Computed values

We ran transition-state theory on optB88-vdW//r2SCAN+rVV10 on the reaction Ru(tmm)(CO)3 → Ru(tmm)(CO)2* + CO* (Ru(tmm)(CO)3 = tricarbonyl(trimethylenemethane)ruthenium) at a full inhibitor layer of butanethiol (bound by BuSH → C4H9S* + ½ H2; 5.7 per nm²) on bare Ru(0001) surface (1.57 nm² cell, gas at 10 Pa) (remark: not checked against measurements; from a constrained structure, not a true saddle; the inhibitors move aside, over an unknown barrier; the top may be a constrained point on the way into the layer; with estimated vibrations) and found that its Arrhenius activation energy of the reaction from the adsorbed state at 250 °C is 4.77 eV, its lg(k/s⁻¹) for the reaction starting from the adsorbed state, 250 °C is -33.5 and its log10 of the reactive sticking probability at 250 °C is -47.3. We ran r2SCAN on HSE06 geometries on C on N's site next to a vacancy of N in β-Si3N4 (P63/m) (charge +1, spin 1/2, on the N site with 3 Si at a mean 1.74 Å and the N site with 3 Si at a mean 1.74 Å, about C1 symmetry, nucleus: N with 3 Si at 1.73 to 1.74 Å, 2.89 Å from the atom with the most spin) (remark: this charge is never the stable one; in a test radical the isotropic part was over 25% off the all-electron value) and found that its isotropic part of the nitrogen-14 hyperfine tensor is 4.75 MHz and its ¹⁴N anisotropic hyperfine constant b (A∥ = a + 2b) is 1.31 MHz. When W(NtBu)2(NMe2)2 adsorbed on TiN(111), with a full layer of NH in the places of the next N (coverage 0.68 per nm², intact) is calculated with r2SCAN+rVV10 (remark: an idealized termination), the nearest nonbonded approach of adsorbate H to surface H is 2.02 angstrom. When an O atom (bonded to 4 In at 2.04 to 2.56 Å) in amorphous In-Ga-Zn oxide (In:Ga:Zn = 10:1:1) (defect-free, quenched sample 4) is calculated with HSE06 on r2SCAN geometries (remark: such values missed their lab check; a learned potential made the glass), the C_Q(¹⁷O) is 4.20 MHz. When the Mo interstitial in wurtzite gallium(III) nitride (net spin 3 μB at charge +3 and 2 μB at charge +2) is calculated with hybrid DFT (HSE06) (remark: such barriers missed their lab check, and real ones can be far lower), the Marcus activation energy for electron capture by the defect in charge state +3 is 0.32 eV, the ΔEb for hole capture, q = +2 (classical, from potential energy curves along the configuration coordinate) is 0.28 eV and the Marcus-theory energy barrier to hole capture, initial charge +2 is 0.25 eV. We ran optB88-vdW//rev-vdW-DF2 on the N(CH3)3/Mo(110) adsorption system (remark: the same calculation in rev-vdW-DF2 missed its lab check) and found that its energy of adsorption (negative = exothermic) is -1.24 eV and its formation energy referenced to gas-phase CH4, NH3 and H2 is 1.37 eV. We ran ωB97X-D3(BJ) on the gas-phase reaction Hf(CH3O)3Cp + Si(OH)(NH2)3 → Hf(OSi(NH2)3)(CH3O)3 + CpH (second reactant: a molecular model of a silanol on nitride; surface modeled: silicon nitride) and found that its length of the newly formed H–C bond in the second product is 1.11 angstrom and its H-C Mayer BO (bond formed, product 2) is 0.92. We ran binary-encounter-Bethe (BEB) theory on Hartree-Fock orbitals with an ωB97M-V threshold on gaseous NiHF (name: fluorohydridonickel) (remark: not checked against measurements; its ionization threshold is unsure; Hartree-Fock's electronic state may differ from DFT's) and found that its maximum total EI cross section is 4.26 Å² and its electron energy at the ionization cross section maximum is 106 eV. We ran DFT (LDA) on Sc-doped wurtzite AlN with Sc on 41.7% of cation sites, filling adjacent (0001) planes one after another (stress-free, Al28Sc20N48 cell) (remark: the same calculation in r2SCAN+rVV10 missed its lab check) and found that its squared thickness-mode coupling factor k_t² is 13.9 %. We ran rev-vdW-DF2 on a layer of adsorbed CH3C on N-terminated ε-TaN(10-11) (1.12 nm² cell) (remark: not checked against measurements; the surface itself rearranges; lies above a mixture of thinner and denser layers in rev-vdW-DF2) and found that its ΔEf per adsorbate at 8.0 nm^-2 vs. CH4(g) and H2(g), mean is 2.06 eV. When the B interstitial in zinc blende indium(III) phosphide (F-43m) (in the lowest form on its migration path) is calculated with DFT (PBEsol) (remark: a rival form or path lies close; the same calculation in r2SCAN missed its lab check), the relaxation volume in charge state +1 with the Fermi level at the valence band maximum is 16.2 Å³ and the relaxation volume (charge state +1, electron reservoir at the CBM) is 29.1 Å³. We ran PBEsol on r2SCAN+rVV10 geometries on a free-standing α-Al2O3(10-10) slab (corundum, R-3c) with 12 cation layers (indexed on a 4.8 × 4.8 × 13.0 Å cell, with 6 H2O taken up on each face per 62 Å² cell) (remark: the same calculation in r2SCAN+rVV10 missed its lab check) and found that its specific surface energy (mean of both faces, relative to the crystal and free H2O at 0 K) is -0.39 J/m2 and its ΔE_ads per H2O vs. the bare slab (exothermic if negative) is -1.720 eV. We ran harmonic transition-state theory on RPBE//rev-vdW-DF2 on HCl* → Cl* + H* on Si-terminated tetragonal MoSi2(112) with 9.7 preadsorbed N atoms per nm² (1.24 nm² cell) (remark: the surface itself rearranges; the layer rearranges into a lower form than its reference; the layer has a lower arrangement that the search missed; the barrier may be too high, as the path starts above the reactants' lowest state; may include a further rebuilding of the surface) and found that its log10 kb (s⁻¹ per site, unit coverages) at 300 °C is -8.2. We ran DFT (r2SCAN) on an O atom (bonded to 2 In and 1 Zn; 3.72 Å from the defect) at an O vacancy holding one H (charge +1; as H on metal; the missing O was bonded to 1 In, 1 Ga and 1 Zn; nearest metals Ga at 1.7 Å, Zn at 2.1 Å, In at 2.1 Å, In at 3.6 Å and In at 3.8 Å) in non-crystalline In–Ga–Zn oxide with [In]:[Ga]:[Zn] = 2:1:1 (remark: not checked against measurements; a learned potential made the glass; without the cell's charged background, about 0.2 eV higher per unit of positive charge; with the core hole its sign may differ) and found that its O 1s binding energy shift in the initial-state approximation, relative to the O mean in the pristine film is 0.02 eV and its O 1s binding energy shift without final-state effects, relative to the same atom in the absence of the defect is 0.24 eV. We ran DFT (r2SCAN) on an extra Mg atom in amorphous WN (relaxed from the largest voids, mean over sites) (remark: a learned potential made the glass) and found that its QB(Mg), relaxed site is 1.72 e, its Bader volume of Mg at its equilibrium site is 4.9 Å³, its m_Mg at the local minimum is 0.0 Bohr magnetons and its distance from Mg to its nearest neighbor at rest is 2.01 angstrom. We ran r2SCAN+rVV10 on a 3-atom Ir cluster on bare WC(0001), ending in W (lowest flat-lying form) and found that its d_min(Ir-Ir) in the cluster is 2.74 angstrom, its shortest interatomic distance to W in the surface is 2.43 angstrom, its Σq_Bader over the cluster atoms is -2.30 e, its net Hirshfeld spin moment of the cluster is 0.0 Bohr magnetons and its metal–support adhesion energy of the whole cluster, with the free cluster held in its adsorbed shape (positive if bound) is 17.40 eV.